First-principles data

Within DFT (r2SCAN), NbNiPt intermetallic [I4mm] is found to have a total magnetic moment per atom of 0.00 Bohr magnetons per atom.
TiCl2F [I4_1md] was studied in r2SCAN+U+rVV10 (remark: the magnetic order is undecided), where its total magnetic moment per atom equals 0.25 Bohr magnetons per atom.
Within DFT (r2SCAN), the strontium hafnium oxide SrHf4O9 [I-4] is found to have a total magnetic moment per atom of 0.00 Bohr magnetons per atom.
Within r2SCAN+rVV10, RbAuBr3 [C2/m] is found to have a total magnetic moment per atom of 0.00 Bohr magnetons per atom.
Within r2SCAN+U, K2CoF6 [Fm-3m] (remark: the magnetic order is undecided) is found to have a total magnetic moment per atom of 0.11 Bohr magnetons per atom.
the lithium cobalt fluoride Li2CoF6 [P4_2/mnm] was studied in r2SCAN+U, where its total magnetic moment per atom equals 0.00 Bohr magnetons per atom.
the iron vanadium oxide Fe4V2O11 [P321] was studied in r2SCAN+rVV10, where its total magnetic moment per atom equals 0.00 Bohr magnetons per atom.
Within r2SCAN+rVV10, ScSb2S4I [P2_1/m] is found to have a total magnetic moment per atom of 0.00 Bohr magnetons per atom.
Within r2SCAN+rVV10, the rubidium silver iodide Rb3AgI4 [P-42_1c] is found to have a total magnetic moment per atom of 0.00 Bohr magnetons per atom.
KCa2CuO2Cl3 [Amm2] was studied in DFT (r2SCAN), where its total magnetic moment per atom equals 0.00 Bohr magnetons per atom.
Within r2SCAN+rVV10, RbNbB2O6 [Pmn2_1] is found to have a total magnetic moment per atom of 0.00 Bohr magnetons per atom.
Within DFT (r2SCAN), SrPt2Au3 intermetallic [P6/mmm] is found to have a total magnetic moment per atom of 0.00 Bohr magnetons per atom.
Mn3RhAl4 [P4/mmm] was studied in DFT (r2SCAN), where its total magnetic moment per atom equals 1.12 Bohr magnetons per atom.
Within DFT (r2SCAN), the uranium scandium rhodium boride USc2Rh5B2 [P4/mbm] (remark: the magnetic order is undecided) is found to have a total magnetic moment per atom of 0.18 Bohr magnetons per atom.
Within DFT-PBE, the barium osmium phosphide BaOs2P2 [I4/mmm] is found to have a total magnetic moment per atom of 0.00 Bohr magnetons per atom.
Within DFT (r2SCAN), the magnesium manganese iron arsenide Mg2Mn2Fe6As5 [P4] is found to have a total magnetic moment per atom of 0.58 Bohr magnetons per atom.